First-principles data

| Crystal | Space group | Case | Functional | Remark | Result |
|---|---|---|---|---|---|
| InAl2NAs2 | I-4m2 | +3% biaxial strain in the (001) plane, other dimensions held | SCAN+rVV10 | - | strain energy per atom 21.50 meV per atom; average in-plane stress (tensile positive) 5.987 GPa |
| CsSrAs | P4/nmm | - | BEEF-vdW | - | cell volume per atom 43.2 Å3/atom |
| MgNiGa | I4mm | - | LDA | - | calculated energy band gap 0.00 eV |
| LiAu2SbS4 | I-4 | - | HSE12s | - | calculated direct band gap 1.078 eV; mh* (harmonic average over directions) 0.547 m0 |
| HgZn4S4Te | R3m | - | HSEsol+SOC | - | calculated direct band gap 0.435 eV |
| Sc3RuGa3Ge2 | P-62m | - | LAK | - | average DOS within approximately ±0.2 eV of the Fermi level 0.221 states/eV per atom |
| In4AsP3 | Pm-3m | ε = +2% along [110], all other strain components zero | PET-OMat-S (machine-learned potential) | without LO-TO splitting | highest phonon wavenumber at q = 0 (without LO–TO splitting) 217 cm-1 |
| Nb5Mo | Cmmm | - | PBEsol | - | average DOS within approximately ±0.4 eV of the Fermi level 1.188 states/eV per atom; highest phonon frequency at q = 0 for the cell used in the calculation 237.1 cm-1 |
| BeMgSi2P4 | I-4 | - | r²SCAN | - | lowest zone-center optical phonon frequency (negative if imaginary) 150.6 cm-1; orientation-averaged phonon thermal conductivity at room temperature 36.32 W/m-K; in-plane (⊥ c) lattice thermal conductivity at room temperature 36.16 W/m-K; c-axis component of the lattice thermal conductivity tensor at room temperature 36.63 W/m-K; orientation-averaged phonon thermal conductivity at room temperature for isotopically pure material 37.36 W/m-K |
| RuRh3Ga4 | P4/mmm | - | r²SCAN | - | cell volume per atom 13.5 Å3/atom |
| In6P5As | P-4m2 | - | PET-OMAD-S (machine-learned potential) | - | incompressibility 63 GPa |
| Sr3Ti2SnO9 | P-3m1 | uniaxial strain ∥ [11-20]: -2.4% | r2SCAN+rVV10 | - | strain energy per atom 6.436 meV per atom; applied uniaxial stress (σ > 0 for tension) -7.016 GPa |
| SrNbNO2 | P4mm | - | r²SCAN | - | mean clamped-ion dielectric constant 4.947; mean long-wavelength refractive index 2.224; linear birefringence (e-ray index minus o-ray index) 0.070 |
| YLuNb2O8 | I-4 | - | LDA | doubtful: it includes the strain energy of another functional's geometry | energy relative to the composition-weighted average of YNbO4 and LuNbO4 in their I41/a forms 0.846 meV per atom |
| TiZr3SSe7 | P3m1 | - | r2SCAN+D3(BJ) | without LO-TO splitting | highest phonon wavenumber at q = 0 (without LO–TO splitting) 326 cm-1 |
| ZrNiCdAl | P-6m2 | - | SevenNet-0 (machine-learned potential) | - | lowest zone-center optical phonon frequency (negative if imaginary) 85.88 cm-1 |